Calculated properties

crystal; system; method; remark; O 1s XPS binding energy shift (initial-state approximation) referenced to the mean of all O sites in the defect-free film [eV]; change in the atom's initial-state O 1s binding energy on introducing the defect [eV]
amorphous In-Ga-Zn oxide (In:Ga:Zn = 3:1:2); "O atom (bonded to 3 In and 1 Zn; 3.05 Å from the defect) at an O vacancy holding two H (charge 0; as two H on metals; the missing O was bonded to 1 In, 1 Ga and 2 Zn; nearest metals Zn at 1.9 Å, Ga at 1.9 Å, Zn at 2.2 Å, In at 2.8 Å and Ga at 3.4 Å)"; DFT (r2SCAN); "not checked against measurements; a learned potential made the glass; with the core hole its sign may differ"; 0.00; -0.10
amorphous InGaZnO4 with a low mass density of 5.24 g cm⁻³; "O atom (bonded to 3 In and 1 Zn; to 2 In and 2 Zn without the defect; 3.03 Å from the defect) at an O vacancy holding one H (charge -1; as H on metal; the missing O was bonded to 2 In and 1 Zn; nearest metals In at 1.6 Å, In at 1.8 Å, Zn at 2.2 Å, Zn at 2.6 Å and In at 3.4 Å)"; DFT (r2SCAN); "not checked against measurements; a learned potential made the glass; metals trap two of the electrons, and in HSE06 such forms are almost never as stable as charge +1; without the cell's charged background, about 0.2 eV higher per unit of positive charge; with the core hole its sign may differ"; 0.17; 0.46
a-In–Ga–Zn–O with cation ratio In:Ga:Zn = 1:3:2; "O atom (bonded to 1 In and 2 Ga; 2.69 Å from the defect) at interstitial H (charge -1; as a hydroxyl; nearest metals Zn at 2.5 Å, In at 2.7 Å, Ga at 2.8 Å, In at 2.8 Å and In at 3.0 Å)"; DFT (r2SCAN); "not checked against measurements; a learned potential made the glass; metals trap two of the electrons, and in HSE06 such forms are almost never as stable as charge +1; includes a lasting rearrangement of the glass; without the cell's charged background, about 0.2 eV higher per unit of positive charge; with the core hole its sign may differ"; 0.12; -0.37
a-GaZnO (Ga:Zn = 1:5); "O atom (bonded to 2 Ga and 1 Zn; 3.36 Å from the defect) at an O vacancy (charge 0; the missing O was bonded to 1 Ga and 3 Zn; nearest metals Zn at 1.3 Å, Zn at 1.6 Å, Zn at 1.8 Å, Ga at 2.3 Å and Zn at 3.3 Å)"; DFT (r2SCAN); "not checked against measurements; a learned potential made the glass; with the core hole its sign may differ"; -0.03; -0.04
amorphous Ga2O3; "O atom (bonded to 3 Ga; 3.08 Å from the defect) at an O vacancy holding one H (charge -1; as H on metal; the missing O was bonded to 3 Ga; nearest metals Ga at 1.8 Å, Ga at 1.9 Å, Ga at 2.4 Å, Ga at 3.3 Å and Ga at 3.6 Å)"; DFT (r2SCAN); "not checked against measurements; a learned potential made the glass; metals trap two of the electrons, and in HSE06 such forms are almost never as stable as charge +1; without the cell's charged background, about 0.2 eV higher per unit of positive charge; with the core hole its sign may differ"; 0.06; -0.16
amorphous In-Ga-Zn oxide (In:Ga:Zn = 4:2:3); "O atom (bonded to 2 In and 1 Ga; 3.48 Å from the defect) at interstitial H (charge -1; as a hydroxyl; nearest metals In at 2.6 Å, In at 2.8 Å, Zn at 2.8 Å, In at 2.9 Å and Zn at 3.0 Å)"; DFT (r2SCAN); "not checked against measurements; a learned potential made the glass; it may ionize in a larger cell; metals trap two of the electrons, and in HSE06 such forms are almost never as stable as charge +1; without the cell's charged background, about 0.2 eV higher per unit of positive charge; with the core hole its sign may differ"; 0.01; 0.00